Computed values

- ThFe4Al8 (I4/mmm), +1.5% uniaxial strain along [110]: DFT (PBEsol) net moment 0.39 μB/atom
- FeCo$_3$PdNi$_3$ (P$\bar{4}$m2), +1.2% uniaxial strain along [001]: PW91 net moment 1.21 μB/atom
- MnFeNi$_2$ (Pmmm), +2.4% biaxial strain in the (001) plane: DFT (PBEsol) (remark: not the ground state) net moment 1.34 μB/atom
- Ba$_2$Mg$_2$MnF$_{10}$ (C2/m): DFT (r2SCAN) net moment 0.00 μB/atom
- Ba$_2$TiMoS$_6$ (P$\bar{3}$m1): DFT (r2SCAN) net moment 0.08 μB/atom
- AuCr$_2$RuO$_4$ (C2/m): DFT (r2SCAN) (remark: not the ground state) net moment 1.02 μB/atom
- Gd$_5$Au$_9$Zn$_3$Si$_4$ (P$\bar{6}$): PBE+U net moment 1.71 μB/atom
- MnPtPdNi5 (Pmmm): DFT (LDA) net moment 0.80 μB/atom
- AuBe5-type ZrNi$_5$: DFT (LDA) (remark: doubtful) net moment 0.11 μB/atom
- CuGaO2 (P3m1): PBE+U+D3(BJ) net moment 0.05 μB/atom
- Na$_2$MnGeS$_4$ (I$\bar{4}$2m): DFT (PBEsol) net moment 0.00 μB/atom
- Na$_2$Cu$_2$WO$_6$ (C2/m): r2SCAN+rVV10 net moment 0.00 μB/atom
- Mn$_2$PtNi$_5$ (Cmmm), +2% uniaxial strain along [100]: PW91 net moment 1.20 μB/atom
- CaCrMoO6 (P312), lattice parameters set to CaTiMoO6 values: LAK net moment 0.22 μB/atom
- HgMnS$_2$ (P3m1): AM05 (remark: not the ground state) net moment 1.25 μB/atom
- CoPt (Pm-3m): AM05 net moment 1.13 μB/atom; vs measured: CoPt (CuAu type, P4/mmm): saturation moment per atom = 1 μB (0 K, ordered state)
- cobalt (Fm$\bar{3}$m): DFT (PBEsol) net moment 1.64 μB/atom; vs measured: saturation moment per atom = 1.7 μB (fcc, bulk phase value)
- VPtS$_4$ (P2/m), at 2 GPa: hybrid DFT (HSE06) net moment 0.25 μB/atom
- nickel (Fm$\bar{3}$m): DFT (PBEsol) net moment 0.62 μB/atom; vs measured: saturation moment per atom = 0.606 μB (fcc, 0 K)
- MgNi3V4O12 (C2/m): DFT (r2SCAN) net moment 0.11 μB/atom
- Fe2CoNiB4 (Pm), -1.5% biaxial strain in the (100) plane, other dimensions held: DFT (PBE) net moment 0.15 μB/atom
- Fe$_2$SeS (P$\bar{6}$m2), on the lattice of Ti2SeS: DFT (PBEsol) net moment 1.44 μB/atom
- VO2 (Fd-3m): DFT (r2SCAN) net moment 0.33 μB/atom
- ZrNbTi$_2$O$_8$ (C222), +2.4% biaxial strain in the (010) plane: hybrid DFT (HSE06) net moment 0.08 μB/atom
- Cr3AsO7 (R3m): DFT (r2SCAN) net moment 0.82 μB/atom
- TaMo3S5Se3 (P3m1), +3% biaxial strain in the (0001) plane: DFT (LDA) net moment 0.00 μB/atom
- CuMnCl$_4$ (Cmmm): DFT (PBEsol) net moment 0.67 μB/atom
- strontium manganite (I4/mcm): hybrid DFT (HSE06) net moment 0.00 μB/atom
- cubic lanthanum manganite: LAK net moment 0.80 μB/atom
- quadruple perovskite calcium copper titanate, +0.75% biaxial strain in the (111) plane: DFT (PBEsol) net moment 0.15 μB/atom
- InCrBr$_3$ (P2$_1$/c): rev-vdW-DF2 net moment 0.80 μB/atom
- RbKMnF$_4$ (I4mm), +1.5% biaxial strain in the (100) plane: DFT (PBE) net moment 0.71 μB/atom